CNTh₂ (P4/mmm, #123), non-spin-polarized | r2SCAN | enthalpy of formation -1.09 eV per atom
As₂₇Ga₂₆Re (F4̄3m, #216) | r²SCANh | enthalpy of formation -0.42 eV per atom
Ga2Sn2O7 (P21/c) | r²SCAN+rVV10 | enthalpy of formation -1.77 eV per atom
perovskite O₃RhSc | r2SCAN | enthalpy of formation -2.35 eV per atom
As₃NSn₂Zn₂ (C2, #5) | r2SCAN | enthalpy of formation -0.13 eV per atom
Cu₂NaO₂ (Pnma, #62) | r2SCAN | enthalpy of formation -1.00 eV per atom
Ga₂MgY₂ (P4/mbm, #127) | r2SCAN | enthalpy of formation -0.64 eV per atom
Cu₂O₆Sr₃ (I4/mmm, #139) | r2SCAN | enthalpy of formation -1.98 eV per atom
WSi15F64 (P-43m) | rev-vdW-DF2 | enthalpy of formation -3.12 eV per atom
LuZr5Ge4 (P4/m) | r2SCAN | enthalpy of formation -0.85 eV per atom
Ce₂Pd₉Sb₃ (Cmcm, #63) | r2SCAN | enthalpy of formation -0.74 eV per atom
ZrW2O8 (C2/c) | HSE06 | enthalpy of formation -2.49 eV per atom